Simulation summary

tetragonal Hf3Nb3CN5 (P4mm); DFT (PBEsol); volumetric mass density: 11.21 g/cc; average nearest-neighbor distance: 2.196 Å; a-axis length: 3.151 Å; lattice parameter c: 13.38 Å; average distance from the Hf site to its 6 nearest neighbors: 2.227 Å